Computed values

According to r²SCAN, La2Zn4Al3Sn in #115 has a resistivity × MFP, worst axis of 45.8 ×10⁻¹⁶ Ω m².

At the r2SCAN+U level, CaTiF5 in #15 shows an average Bader charge of Ca of 1.72 e, an average Bader charge of Ti of 2.22 e and an average Bader charge of F of -0.79 e.

According to r²SCAN, ScMgAgIn in #216 has an ε′(633 nm) of -1.6 and an Im(ε) at 633 nm of 13.

According to r²SCAN, V3W3Al2 in R32 has a μ_0M_s of 0.086 T and a Fermi-level spin polarization of -38 %.

At the r²SCAN level, LaRuAsO in #129 shows a V/N of 18 A^3/atom.

According to r²SCAN, La4Pt5Au2 in #10 has a Fermi-level density of states g(EF) in the presence of SOC of 0.42 per eV per atom.

According to r²SCAN, C8H8O in #14 has a non-SOC r2SCAN band gap of 3.21 eV.

According to r²SCAN, Tl3Pu2TiS6 in #12 has an average Bader charge of Tl of 0.60 e, an average Bader charge of Pu of 1.79 e, an average Bader charge of Ti of 1.73 e and an average Bader charge of S of -1.19 e.

According to r²SCAN, ScMgNiRh in #99 has an avg. Bader vol. (Sc) of 10.2 Å3, an avg. Bader vol. (Mg) of 5.5 Å3, an avg. Bader vol. (Ni) of 21.0 Å3 and an avg. Bader vol. (Rh) of 24.1 Å3.

At the r²SCAN level, La2RhAgZn4 in #38 shows an absorption cross section per particle volume (C_abs/V) for a small sphere immersed in water, 400 to 700 nm of 18 μm²/μm³ and an absorption cross section per particle volume (C_abs/V) for a small sphere immersed in water, 700 to 1350 nm of 5.6 μm²/μm³.

At the HSE level, Cs2Li2GeCl6 in #12 shows a calculated Eg of 4.4 eV.

According to r²SCAN, Ba8RhPd2Pt in #65 has an ε′(633 nm) of -3.1 and an Im(ε) at 633 nm of 8.6.

At the r²SCAN level, Mg6Ir2Pt in #164 shows a CIE L* of 78, a color coordinate a* of 4, a CIE b* of 5 and a CIELAB chroma C* of 6.

At the r²SCAN level, Mg2Rh4Zn2B in #139 shows a first-neighbor distance r(Rh–B) of 2.03 Å, a first-neighbor distance r(Zn–B) of 2.10 Å and a first-neighbor distance r(Mg–Rh) of 2.75 Å.

According to HSE, SrCO3 in #12 has a calculated minimum direct band gap of 6.27 eV and a calculated band gap in the presence of spin-orbit coupling of 6.20 eV.

According to r²SCAN, EuNi12B6 in #166 has a reflectance at 450 nm of 48 %, a reflectance at 550 nm of 54 %, a reflectance at 633 nm of 59 % and a reflectance at 650 nm of 60 %.

At the r²SCAN level, NiCu3 in I4/mmm shows a formation energy from the elements of 0.0 eV per atom.

At the r2SCAN+rVV10 level, Fr2CuI5 in #69 shows a calculated minimum direct band gap of 1.18 eV, a calculated band gap in the presence of spin-orbit coupling of 1.14 eV and a calculated SOC-corrected minimum direct gap of 1.16 eV.

At the r²SCAN level, Pd8InTe2 in C2/m shows an interband ε2 at 3 eV of 9.6 and an interband ε2 at 5 eV of 5.2.

At the r²SCAN level, YScAgAl in F-43m shows a bulk modulus K of 76 GPa.

According to r2SCAN+rVV10, SnBi3 in #59 has a resistivity × MFP, worst axis of 28.1 ×10⁻¹⁶ Ω m².

At the r²SCAN level, Sr3Au2Sn4 in #12 shows a formation energy from the elements of -0.7 eV per atom.

According to HSE, Tb2O2S in #164 (remark: 4f levels left out) has a calculated minimum direct band gap of 4.37 eV.

According to r2SCAN+U, CoVO4 in #12 has a V/N of 11 A^3/atom.

According to r2SCAN shifted to the HSE06 gap, Ag3RuF7 in Cm has a calculated energy difference ΔE (absorption onset minus band gap) of 0.02 eV, a direct optical absorption onset E_onset at 10 μm⁻¹ of 3.51 eV, a direct absorption coefficient at 589 nm of 0.00 per μm and a theoretical maximum power conversion efficiency of a 0.5 μm thick solar cell from direct absorption of 9.4 %.

At the r2SCAN+rVV10 level, Ag3NbTe4 in #215 shows a shear elastic modulus of 11.2 GPa, an elastic modulus (E) of 29.0 GPa, a lateral contraction ratio ν of 0.29, a theoretical density of 6.05 g/cc, a bulk modulus of elasticity of 23.4 GPa and an A^U of 0.48.

At the r2SCAN+rVV10 level, SrInSnBi in Pmmm shows a Fermi-level DOS projected onto Sr 4d orbitals (per eV per Sr atom) of 0.28, a Fermi-level DOS projected onto In 5s orbitals (per eV per In atom) of 0.11, a Fermi-level DOS projected onto In 5p orbitals (per eV per In atom) of 0.26, a Fermi-level DOS projected onto Sn 5s orbitals (per eV per Sn atom) of 0.045, a Fermi-level DOS projected onto Sn 5p orbitals (per eV per Sn atom) of 0.47 and a Fermi-level DOS projected onto Bi 6s orbitals (per eV per Bi atom) of 0.039.

According to r²SCAN, Sc3PdGaAl2Ge2 in #38 has a Fermi-level DOS projected onto Sc 3d orbitals (per eV per Sc atom) of 0.67, a Fermi-level DOS projected onto Pd 4d orbitals (per eV per Pd atom) of 0.24, a Fermi-level DOS projected onto Ga 4s orbitals (per eV per Ga atom) of 0.074, a Fermi-level DOS projected onto Ga 4p orbitals (per eV per Ga atom) of 0.24, a Fermi-level DOS projected onto Al 3p orbitals (per eV per Al atom) of 0.21 and a Fermi-level DOS projected onto Ge 4s orbitals (per eV per Ge atom) of 0.029.

According to r2SCAN+rVV10, K2UAsS5 in #36 has an avg. Bader vol. (K) of 21.1 Å3, an avg. Bader vol. (U) of 19.1 Å3, an avg. Bader vol. (As) of 20.4 Å3 and an avg. Bader vol. (S) of 32.8 Å3.

According to r2SCAN+U, Cu3Fe4(PO4)6 in #2 has an average Bader charge of Cu of 1.36 e, an average Bader charge of Fe of 2.04 e, an average Bader charge of P of 3.89 e and an average Bader charge of O of -1.48 e.

At the r²SCAN level, Ni2MnS4 in Imma shows a Ni 3d electron count per atom (filled states) of 8.6, a mean energy of the filled nickel 3d states measured from the Fermi level of -2.65 eV, a Mn 3d electron count per atom (filled states) of 5.3, a mean energy of the filled manganese 3d states measured from the Fermi level of -3.74 eV, a S 3p electron count per atom (filled states) of 4.7 and a mean energy of the filled sulfur 3p states measured from the Fermi level of -4.19 eV.

According to r²SCAN, Nb3Fe5Co3Al in #156 has an EFG tensor eigenvalue Vzz for Co of -2.37 ×10²¹ V/m², an EFG asymmetry (Co) of 0.16, an absolute value of eQV_zz/h at the cobalt nucleus of 24.1 MHz, a maximum cobalt nuclear quadrupole resonance (NQR) frequency of 5.15 MHz, an EFG tensor eigenvalue Vzz for Al of -0.18 ×10²¹ V/m² and an EFG asymmetry (Al) of 0.00.